Calculated properties

DFT (PBEsol) predicts that the Σ3 (111) symmetric tilt grain boundary about the [1-10] axis in CsCl-type NiAl, with S substituting for Al (1.76 solute atoms per nm²) (remark: not checked against measurements) has a ΔE_seg, most stable site, referenced to the like site in bulk NiAl (negative for binding) of -0.80 eV.